At the PBEsol+SOC level, cubic FrCsAgTlCl$_{6}$ (space group F$\bar{4}$3m) shows an aggregate compressional wave velocity V$_{P}$ of 3.074 km/s, a polycrystalline transverse sound velocity of 1.499 km/s and a θ$_{D}$ from elastic constants of 163.5 K.
At the PET-MAD-S 1.6 (machine-learned potential) level, tetragonal NaCuC$_{2}$ (space group P4/mmm) shows a formation energy from the elements of 0.24 eV/atom.